La4CSe3 (space group P2/c), (110) surface, 10.7 Å film | r²SCAN | mean distance to the nearest neighbour 2.751 Å | distance between the film's outermost nuclei 9.715 Å | shortest distance between two atoms 2.519 Å
Mg2SiO4 (space group Fd-3m), Br substituting for O, 1 in 32 | DD-RSH-CAM (remark: doubtful) | theoretical widest gap near the Fermi level 4.343 eV; vs experiment: undoped Mg2SiO4 (forsterite, Pnma): band gap 8.4 eV (single crystal)
NbNi2Al3(110) slab (space group P4/mmm), slab thickness = 6.0 Å | r²SCAN | mean distance to the nearest neighbour 2.493 Å | distance between the film's outermost nuclei 4.310 Å | shortest distance between two atoms 2.378 Å
CaSnSe2 (space group P4/mmm) | r²SCAN | shear modulus (Hill average) 30.43 GPa | Young's modulus (Hill average) 76.62 GPa | Poisson's ratio (Hill average) 0.259 | longitudinal speed of sound in a polycrystal 4.370 km/s | transverse speed of sound in a polycrystal 2.492 km/s | elastic Debye temperature 275.4 K
La2AgSi3 (space group Fmmm), La-site Lu (Lu(La)) (next to 4 Ag and 8 Si), sublattice concentration 1/8 | r2SCAN+SOC | density of states within about 0.4 eV of the Fermi level 0.365 states/eV per atom
VPd5Cu4 (space group P4/mmm) | EV93 | net moment 0.2 μB/atom
La2Pd3ZnSn4 (space group C222) | HSE | density of states within about 0.4 eV of the Fermi level 0.351 states/eV per atom
Mg3PdAu5Zn3 (space group Imm2) | GGA-PBEsol | bulk modulus 118 GPa
HgZnS2 (space group Pmc21), (010) surface, 13.8 Å film | GGA-PBEsol | ionization energy 5.7 eV
GaAl5N6 (space group P3m1), neutral N-site vacancy (V(N)) (site 6 of 6), supercell size: 48 atoms | r²SCAN | mean outward shift of the defect site's first shell of neighbours -0.038 Å | largest shift of a host atom 0.086 Å
ilmenite-type ZnGeO3 (space group R-3), Zn-site Si (Si(Zn)), sublattice concentration 1/8 | GGA-PBEsol | substitution energy 1.9 eV
Cd4HgS2Se3 (space group Cm) | BLYP+D3 (remark: doubtful: it includes the strain energy of another functional's geometry) | energy of mixing from Cd5S2Se3 and Hg5S2Se3 in the Cm structure -1.018 meV/atom
La2Pt3Zn2 (space group P21/m), neutral La self-interstitial (La(i)), supercell size: 28 atoms | r²SCAN | density of states within about 0.4 eV of the Fermi level 0.504 states/eV per atom
CaNi4Sb2(100) slab (space group P42/mnm), slab thickness = 3.8 Å | r²SCAN | density of states within about 0.2 eV of the Fermi level 1.225 states/eV per atom
MgZrNi2, film, in (010) orientation,, ca. 10 Å thick, in the ordered crystal's own setting, outermost Mg sites occupied by Zn | LDA | work function 4.1 eV
YCu3Al2 (space group P6/mmm) | mBEEF | density of states within about 0.4 eV of the Fermi level 0.417 states/eV per atom
Ga3Al3N5P (space group Pm), neutral Ga-site vacancy (V(Ga)) (site 2 of 3), supercell size: 24 atoms | r2SCAN+rVV10 | theoretical widest gap near the Fermi level 0.351 eV | theoretical gap between filled and empty levels 0.000 eV
Lu8O8H3F5 (space group R3m) | GGA-PBEsol | static permittivity 14
Sc2IrAg(110) slab (space group Fm-3m), slab thickness = 9.3 Å | HSE | density of states within about 0.2 eV of the Fermi level 0.530 states/eV per atom
HfTaSe3Te (space group P3m1), Te-site As (As(Te)), sublattice concentration 1/4 | HSE06+D3(BJ) (remark: doubtful: it includes the strain energy of another functional's geometry) | substitution energy 0.4 eV
GaAlSe3, Ga-site Ge (Ge(Ga)) in a sheet, sublattice concentration 1/6 | WC | net spin moment of the cell 0.997 μB | largest spin moment on one atom 0.251 μB
TiIrGe (space group P-6m2) | r2SCAN+SOC (remark: doubtful: it includes the strain energy of another functional's geometry) | energy of formation -0.7 eV/atom
BaIn2Te4 (space group P4/nbm) | vdW-DF3-opt2 | theoretical band gap 0.8 eV
graphite (C) (space group P63/mmc), Cl substituting for C (site 1 of 2), 1 in 48 | HSE (remark: doubtful: it includes the strain energy of another functional's geometry) | substitution energy 10.5 eV
Fe3Al4(100) slab (space group I4/mmm), slab thickness = 5.9 Å | HSE (remark: doubtful: the cells may be in different spin or electronic states, so their differences needn't come from the stated change) | net moment 1.1 μB/atom
Sr3Ru4Sn4 (space group I-43m), Sn-site Pb (Pb(Sn)), x_Pb = 12.5% | HSE | density of states within about 0.4 eV of the Fermi level 0.506 states/eV per atom
ordered AlP0.6As0.4 (space group C2), neutral P-site vacancy (V(P)) (site 2 of 2), supercell size: 30 atoms | GW (G0W0@r2SCAN) | theoretical widest gap near the Fermi level 0.827 eV | theoretical gap between filled and empty levels 0.728 eV
RbNiBr3 (space group P63/mmc) | HISS (remark: not the ground state) | net moment 0.4 μB/atom
Co4NiAg3 (space group Cmmm) | LDA | theoretical band gap 0.0 eV
Y3Pt2PdIn2Sn (space group Amm2) | optB88-vdW (remark: doubtful: it includes the strain energy of another functional's geometry) | energy of formation -1.0 eV/atom
β-TaNO (space group P21/c), Ta-site Te (Te(Ta)), x_Te = 12.5% | GGA-PBEsol | theoretical gap between filled and empty levels 0.000 eV
ordered PbS0.75Se0.25 (space group Cmmm), neutral S antisite on the Pb site (S(Pb)) (next to 4 S and 2 Se), 32-atom host supercell, chemical potentials taken from the elemental phases | r²SCAN | defect formation energy 2.8 eV